Simulation summary

ordinary near-interfacial Ge-Ge bond in atomistic model 2 of GeO2 on a Ge(001) substrate, 0.0 Å into the Ge from interface 1; TASK (remark: one site in one model; shallow levels aren't counted); charge state stable for all Fermi levels in the Ge band gap: 0.00 e